Calculated properties

Within PBEsol+DMFT, Zr3PdZn2 (P4/mmm) is found to have a calculated band gap of 0.00 eV. Within evGW0@r2SCAN, AlB3N4 (#115) (+3% strain along [110], no Poisson relaxation) is found to have a calculated band gap of 4.88 eV. B2PAs (#115) (-2.4% uniaxial deformation along [100]) was studied in DFT-HSE06, where its calculated smallest direct gap equals 1.781 eV. Within DFT-PBEsol, Ta4MoPd (#123) is found to have a density of states within about 0.2 eV of the Fermi level of 0.894 states/eV per atom, a shear modulus (Hill average) of 65.89 GPa, a Young's modulus (Hill average) of 180.2 GPa, an elastic constant C11 of 305.6 GPa, an elastic constant C12 of 202.5 GPa and an elastic constant C13 of 191.6 GPa. Within DFT-r2SCAN, HfZrCuZn (#99) (at the lattice parameters of HfZrPdZn) is found to have a density of states within about 0.2 eV of the Fermi level of 1.078 states/eV per atom, a mean Fermi velocity of 2.146 10⁵ m/s, a Drude plasma energy (mean over directions) of 3.416 eV, a Drude plasma energy (in the basal plane) of 3.543 eV, a Drude plasma energy (along c) of 3.146 eV and a resistivity times mean free path, ρλ (mean over directions) of 12.64 10⁻¹⁶ Ω m². Within PBEsol+D3, MgCdHgSe3 (P3m1) (remark: doubtful: it includes the strain energy of another functional's geometry) is found to have a formation energy of -0.65 eV/atom. Ga3AlAs3N (#25) was studied in GFN1-xTB (tight binding) (remark: without LO-TO splitting), where its highest zone-center phonon equals 380 cm-1. A-type Gd2O3 (-3.6% (10-10) biaxial strain) was studied in HISS, where its largest spin moment on one atom equals 6.917 μB, its energy relative to the unstrained cell equals 18.12 meV/atom and its mean in-plane stress, positive in tension equals -5.866 GPa.